At the DFT (PBEsol) level, CaLaAuZn (F-43m) (remark: without LO-TO splitting) shows a top optical phonon of 173 cm⁻¹.
At the DFT (PBEsol) level, Mg2AgAlSe4 (I-42m) (remark: without LO-TO splitting) shows a top optical phonon of 350 cm⁻¹.
According to rVV10, WMoSSe3 (P2/m) (remark: without LO-TO splitting) has a top optical phonon of 379 cm⁻¹.
According to DFT (PBEsol), SrHOI (P6_3mc) (remark: without LO-TO splitting) has a top optical phonon of 3561 cm⁻¹.
At the PET-MAD-S 1.6 (machine-learned potential) level, TiVSn (I4/mmm) (remark: without LO-TO splitting) shows a top optical phonon of 284 cm⁻¹.
According to EAM (force field), Ta3WMo2 (Cmmm) (remark: without LO-TO splitting) has a top optical phonon of 218 cm⁻¹.
At the DFT (PBEsol) level, CoPt (P4/nmm) (remark: without LO-TO splitting) shows a top optical phonon of 265 cm⁻¹.
At the DFT (PBEsol) level, V3Mo3Sb2 (R32) (remark: without LO-TO splitting) shows a top optical phonon of 268 cm⁻¹.
According to SevenNet-l3i5 (machine-learned potential), PdTl2F6 (P-3m1) (remark: without LO-TO splitting) has a top optical phonon of 533 cm⁻¹.
According to DFT (PBEsol), TiPdGe (P6_3mc) (remark: without LO-TO splitting) has a top optical phonon of 258 cm⁻¹.
According to DFT (PBEsol), PtNi2Cu5 (I4/mmm) (remark: without LO-TO splitting) has a top optical phonon of 273 cm⁻¹.
At the r2SCAN meta-GGA level, ScCoFeGe2 (I-4m2) (remark: without LO-TO splitting) shows a top optical phonon of 346 cm⁻¹.
According to MACE-MPA-0 (machine-learned potential), Pd2Ni3 (R-3m) (remark: without LO-TO splitting) has a top optical phonon of 262 cm⁻¹.
According to PET-MAD-S 1.6 (machine-learned potential), YAgSi (Pnma) (remark: without LO-TO splitting) has a top optical phonon of 292 cm⁻¹.
According to MACE-MPA-0 (machine-learned potential), CoCu7 (P2_1/m) (remark: without LO-TO splitting) has a top optical phonon of 239 cm⁻¹.
At the PET-MAD-S 1.6 (machine-learned potential) level, WRh2 (I4_1/amd) (remark: without LO-TO splitting) shows a top optical phonon of 232 cm⁻¹.
At the MACE-MPA-0 (machine-learned potential) level, AuRhO2 (P63/mmc) (remark: without LO-TO splitting) shows a top optical phonon of 522 cm⁻¹.
At the DFT (PBEsol) level, La2GaAl2Ge (P-6m2) (remark: without LO-TO splitting) shows a top optical phonon of 347 cm⁻¹.
At the PET-OMAD-S (machine-learned potential) level, Ti4Ru5Si (P4/mmm) (remark: without LO-TO splitting) shows a top optical phonon of 428 cm⁻¹.
According to DFT (PBEsol), Y3GeTe2 (C2/m) (remark: without LO-TO splitting) has a top optical phonon of 199 cm⁻¹.
At the SevenNet-0 (machine-learned potential) level, Cs2SbOF5 (I4mm) (remark: without LO-TO splitting) shows a top optical phonon of 783 cm⁻¹.
According to DFT (PBEsol), Mg5Rh4Pt (P4/mmm) (remark: without LO-TO splitting) has a top optical phonon of 337 cm⁻¹.
At the DFT (PBEsol) level, ordered In0.8Al0.2P (I-4m2) (remark: without LO-TO splitting) shows a top optical phonon of 406 cm⁻¹.
According to MACE-MPA-0 (machine-learned potential), Sc4Pt2CuZn (R-3m) (remark: without LO-TO splitting) has a top optical phonon of 193 cm⁻¹.
At the DFT (PBEsol) level, CrMoCN (P-3m1) (remark: without LO-TO splitting) shows a top optical phonon of 734 cm⁻¹.
According to MACE-MPA-0 (machine-learned potential), Na3H2I (Immm) (remark: without LO-TO splitting) has a top optical phonon of 785 cm⁻¹.
According to DFT (PBEsol), MgZrNi2 (Amm2) (remark: without LO-TO splitting) has a top optical phonon of 293 cm⁻¹.
At the PET-OMAD-S (machine-learned potential) level, ordered Ga0.7Al0.3 (C2/m) (remark: doubtful: it relaxed to a cell whose proportions differ from the given one's by over 8%; without LO-TO splitting) shows a top optical phonon of 210 cm⁻¹.
At the DFT (PBEsol) level, Hf5MoRu4 (P4/mmm) (remark: without LO-TO splitting) shows a top optical phonon of 220 cm⁻¹.
At the SevenNet-l3i5 (machine-learned potential) level, SrAuZnSi2 (I-4m2) (remark: without LO-TO splitting) shows a top optical phonon of 335 cm⁻¹.
At the PET-OMat-S (machine-learned potential) level, Fe2Ge (P-62m) (remark: without LO-TO splitting) shows a top optical phonon of 296 cm⁻¹.
According to r2SCAN meta-GGA, Ni7Zn3 (C2/m) (remark: doubtful; without LO-TO splitting) has a top optical phonon of 285 cm⁻¹.